Computed values

Ag₃AuIn₄N₄I₄ in C2, +2.4% uniaxial strain parallel to [010] by DFT-PBEsol => volume per atom 24.2 Å^3/atom
NiPO₄ in P3₁21 by optB88-vdW => net magnetization 0.50 μ_B/atom
delta-Pd₂Al₃, +3% biaxial strain parallel to (11-20) by DFT-PBEsol => DOS within ~0.2 eV of E_F 0.243 states/eV per atom, avg. in-plane stress (+ = tension) 6.689 GPa
SrMnNO₂ in P4/mmm by PET-OMat-S (machine-learned potential) => C44 55.82 GPa, Hill-averaged Poisson ratio 0.240, aggregate compressional wave velocity V_P 6.003 km/s, polycrystalline transverse sound velocity 3.513 km/s, θ_D^el 504.3 K